* KV3Sb5 (P6/mmm): HISS density of states within about 0.4 eV of the Fermi energy 0.425 states/eV per atom
* In3 Sr5 (Fmmm): HSE06 hybrid DFT density of states within about 0.4 eV of the Fermi energy 0.792 states/eV per atom
* Co2 Cr2 Nb1 V3 (I4mm): DFT (PBEsol) density of states within about 0.4 eV of the Fermi energy 1.015 states/eV per atom, spin polarization near the Fermi level 14.47 %, VRH shear modulus G 67.31 GPa, Young's modulus E in the Hill approximation 183.5 GPa, largest normal-mode wavenumber at the simulation cell's Brillouin-zone center 323.5 cm-1, highest spin moment of any atom 0.745 Bohr magnetons
* Hf2 Ni1 P1 (P-1), Se_P, site fraction 1/8: rev-vdW-DF2 density of states within about 0.4 eV of the Fermi energy 0.625 states/eV per atom